Computed values

vdW bilayer of InSe with zero twist angle and AbbA BccB stacking, biaxial strain ε = +1%, site order: bottom to top, uppercase = anion by optB86b-vdW (remark: not checked against measurements) → electrostatic potential jump from the vacuum below to the vacuum above -4.5 mV, interlayer shear mode frequency in the rigid-layer approximation 13.6 cm^-1, rigid-layer compressional mode frequency 23.6 cm^-1, site-averaged interlayer electrostatic potential difference φ_upper − φ_lower -5.3 mV